Simulation summary

Al2 As1 P1 in Cm was studied in PBE, where its closest atom–atom distance equals 2.388 angstrom.
Al8 K1 La1 in C2/m was studied in PBE, where its closest atom–atom distance equals 2.619 angstrom.
Hf1 Si2 Zr1 in P21/m was studied in PBE, where its closest atom–atom distance equals 2.476 angstrom.
monoclinic WP2 was studied in PBE, where its closest atom–atom distance equals 2.200 angstrom.
InGaN2 in Cm was studied in PBEsol, where its closest atom–atom distance equals 1.924 angstrom.
Within PBEsol, ScCu2InO4 in C2/m is found to have a closest atom–atom distance of 1.817 angstrom.
Ti1 W1 in P21/m was studied in PBE, where its closest atom–atom distance equals 2.703 angstrom.
Ge1 Si1 Ti1 in C2/c was studied in PBE, where its closest atom–atom distance equals 2.579 angstrom.
Within PBEsol, Au3 Cu1 Sn4 in C2/m is found to have a closest atom–atom distance of 2.608 angstrom.
Within PBE, O4 Ta1 Y1 in P21 is found to have a closest atom–atom distance of 1.952 angstrom.
Co2GaAs in P21 was studied in PBE, where its closest atom–atom distance equals 2.313 angstrom.
Within PBEsol, B2 Sc1 V1 in P21/m is found to have a closest atom–atom distance of 1.786 angstrom.